Calculated properties

Compound  Symmetry  Case  Theory  Remark  Result
GeSiN₂  R3m  +2% biaxial strain in the (0001) plane, other dimensions held  MACE-MPA-0+D3(BJ) (machine-learned potential)  -  energy relative to the unstrained cell 10.01 meV/atom; mean in-plane stress, positive in tension 5.947 GPa
CdZn3O4  P3m1  +1.5% biaxial strain in the (0001) plane  PBE  -  energy relative to the unstrained cell 2.938 meV/atom; mean in-plane stress, positive in tension 2.425 GPa
In6AlP5As2  R3m  +3% biaxial strain in the (0001) plane  PET-OMat-S (machine-learned potential)  -  energy relative to the unstrained cell 17.37 meV/atom; mean in-plane stress, positive in tension 3.361 GPa
lanthanum scandium oxide  C2/m  -1.5% biaxial strain in the (100) plane  MACE-MPA-0 (machine-learned potential)  -  energy relative to the unstrained cell 4.593 meV/atom; mean in-plane stress, positive in tension -3.014 GPa
MnCoNi₆  P4/mmm  +4.5% biaxial strain in the (001) plane  MACE-MPA-0 (machine-learned potential)  -  energy relative to the unstrained cell 30.44 meV/atom; mean in-plane stress, positive in tension 8.242 GPa
CaCdMo₂O₈  I4̄  +0.5% biaxial strain in the (100) plane  SevenNet-l3i5 (machine-learned potential)  -  energy relative to the unstrained cell 0.243 meV/atom; mean in-plane stress, positive in tension 0.579 GPa
SnGeSi₄O₁₂  C2  -2.4% biaxial strain in the (001) plane  PBEsol  -  energy relative to the unstrained cell 4.026 meV/atom; mean in-plane stress, positive in tension -1.677 GPa
HfTi₃O₈  C222  +3% biaxial strain in the (100) plane  GFN1-xTB (tight binding)  -  energy relative to the unstrained cell 10.74 meV/atom; mean in-plane stress, positive in tension 5.226 GPa
anatase-type zirconium(IV) oxide  -  -1.5% biaxial strain in the (001) plane  PBEsol  -  energy relative to the unstrained cell 5.272 meV/atom; mean in-plane stress, positive in tension -3.785 GPa
Ge₁₃Si  R3m  +3% biaxial strain in the (10-10) plane, other dimensions held  SevenNet-l3i5 (machine-learned potential)  -  energy relative to the unstrained cell 17.36 meV/atom; mean in-plane stress, positive in tension 3.653 GPa
Rb₄HCl₃  P4/mmm  -1.5% biaxial strain in the (100) plane, other dimensions held  PET-MAD-S 1.6 (machine-learned potential)  -  energy relative to the unstrained cell 1.870 meV/atom; mean in-plane stress, positive in tension -0.589 GPa
metallic silver  R3̄m  -1.5% uniaxial strain along [1-100]  PET-OMAD-S (machine-learned potential)  -  energy relative to the unstrained cell 1.608 meV/atom; uniaxial stress, positive in tension -2.020 GPa
InGa₃Sb₄  P4̄3m  -2.25% biaxial strain in the (111) plane  WC  doubtful: it includes the strain energy of another functional's geometry  energy relative to the unstrained cell -3.429 meV/atom
elemental iron  Fm3̄m  +4.5% biaxial strain in the (110) plane, other dimensions held  MACE-MPA-0 (machine-learned potential)  -  energy relative to the unstrained cell 11.29 meV/atom; mean in-plane stress, positive in tension 2.685 GPa
La₂Y₂Lu₂O₉  P3m1  +2.4% uniaxial strain along [0001]  MACE-MPA-0 (machine-learned potential)  -  energy relative to the unstrained cell 3.034 meV/atom; uniaxial stress, positive in tension 2.868 GPa
Sr₃Ca₃Au₂ZnHg  Amm2  +1.2% biaxial strain in the (001) plane  PET-OMAD-S (machine-learned potential)  -  energy relative to the unstrained cell 1.282 meV/atom; mean in-plane stress, positive in tension 0.566 GPa